Formula, Space group, Case, Functional, Result
CuAl, P6/mmm, -, r2SCAN, density of states within about 0.2 eV of the Fermi energy 0.265 states/eV per atom
Zr2SiN, R-3m, -, MS0, density of states within about 0.2 eV of the Fermi energy 0.447 states/eV per atom; average electron speed at the Fermi level 5.892 10⁵ m/s
Mg6CdO7, R-3m, -, PBEsol, calculated minimum direct band gap 2.516 eV
InAlPb2, P4/mmm, -, r2SCAN, atomic volume 27 A^3/atom
KCaI3, R-3, -, RS-DDH+SOC, calculated energy gap 6.0 eV
Li3PSe4, P-43m, -, PBEsol, lowest ω_opt(Γ) (< 0 if imaginary) 54.79 cm-1; average ε∞ 3.210; mean phonon thermal conductivity κph at a temperature of 300 K 1.937 W/(m K); orientation-averaged phonon thermal conductivity at 300 K for isotopically pure material 1.955 W/(m K); mean long-wavelength refractive index 1.792; optical anisotropy Δn (ne − no) 0.000
WMo2Mn, Imm2, -, r2SCAN, density of states within about 0.4 eV of the Fermi energy 0.944 states/eV per atom; Γ-point frequency of the computational cell's topmost phonon branch 262.4 cm-1
RbAlPH, P63mc, -1.5% biaxial strain in the (0001) plane, LDA, energy relative to the unstrained structure 3.684 meV/atom; average in-plane stress (σxx + σyy)/2 (tensile > 0) -1.776 GPa